Simulation summary

compound	symmetry	case	theory	remark	result
4H-SiC	P63mc	C on Si's site next to Cl on C's site, 4H polytype, charge +2, spin 1/2, on the hexagonal site of Si and the quasi-cubic site of C, about Cs symmetry, nucleus: C with 4 Si at 1.88 to 1.89 Å, 4.35 Å from the atom with the most spin, mean of 2 alike	PBEsol on HSE06 geometries	-	¹³C isotropic hyperfine parameter a_iso 24.8 MHz; ¹³C anisotropic hyperfine parameter b (A∥ = a + 2b) 1.49 MHz; Voronoi spin population of the atom 0.018 electrons
carbon	No. 227	substitutional S dopant, charge -1, spin 1/2, about C2v symmetry, nucleus: C with 3 C at 1.44 to 1.54 Å and 1 S at 1.71 Å, 1.71 Å from the atom with the most spin, mean of 2 alike	PBEsol on HSE06 geometries	probably depends on the cell's size	¹³C isotropic hyperfine parameter a_iso 4.09 MHz; ¹³C anisotropic hyperfine parameter b (A∥ = a + 2b) 1.07 MHz; Voronoi spin population of the atom 0.018 electrons
h-BN	P63/mmc	C on N's site next to C on N's site, at the measured lattice, charge -1, spin 1/2, about C2v symmetry, nucleus: C with 3 B at 1.48 to 1.50 Å, part of the defect and with the most spin, mean of 2 alike	r2SCAN on HSE06 geometries	in a test radical the isotropic part was over 25% off the all-electron value	¹³C isotropic hyperfine parameter a_iso 36.9 MHz; ¹³C anisotropic hyperfine parameter b (A∥ = a + 2b) 31.7 MHz
monoclinic hafnium oxide	-	Sc dopant on a Hf site complexed with a C dopant on an O site, charge +2, spin 1/2, on the O site with 3 Hf at a mean 2.08 Å, about C1 symmetry, nucleus: C with 2 O at 1.37 to 1.42 Å, 2 Hf at 2.29 to 2.44 Å and 1 Sc at 2.65 Å, part of the defect and with the most spin	DD-PBE0 on HSE06 geometries	-	¹³C isotropic hyperfine parameter a_iso 79.0 MHz; ¹³C anisotropic hyperfine parameter b (A∥ = a + 2b) 58.7 MHz; Voronoi spin population of the atom 0.533 electrons